UPb₃ (space group Pm-3m, cubic)
functional: r2SCAN
occupation n_6p per Pb atom: 2.3
occupied Pb 6p band center relative to the Fermi level: -2.71 eV

Y₂CuSe₄ (space group P2₁/m, monoclinic)
functional: r2SCAN
DOS at EF: 0.070 per eV per atom

SrBiSb (space group P2₁/m, monoclinic)
functional: r²SCAN+rVV10
elastic constant C44: 24.1 GPa
elastic constant C55: 10.9 GPa
elastic constant C66: 31.3 GPa
elastic constant C15: 2.2 GPa
elastic constant C25: -1.3 GPa
elastic constant C35: -0.4 GPa

Ni₂RhZn (space group I4/mmm, tetragonal)
functional: r2SCAN
perceptual lightness L*: 86
color coordinate a*: -2
b*: 5
CIELAB chroma C*: 6

ZrNi₄Ga₃ (space group R-3m, rhombohedral)
functional: r2SCAN
width of the photon-energy range with hyperbolic dispersion: 0.00 eV
average interband contribution to Im(ε) in the 800–2500 nm range: 38

Hf₃Ni₂Cu₄ (space group P-62m, hexagonal)
functional: r2SCAN
elastic constant C11: 231 GPa
elastic constant C12: 117 GPa
elastic constant C13: 138 GPa
elastic constant C33: 197 GPa
elastic constant C44: 70.6 GPa

RhIr₃Si₂ (space group Pmc2₁, orthorhombic)
functional: r2SCAN
modulus of rigidity (G): 108 GPa
Young's modulus: 288 GPa
ν: 0.33
volumetric mass density: 15.2 g/cm^3
bulk modulus of elasticity: 284 GPa
universal anisotropy index A^U: 0.58

Mn3Sn2S2 (space group R-3m)
functional: r2SCAN
Mn magnetic moment: 3.42 μB
S magnetic moment: -0.06 μB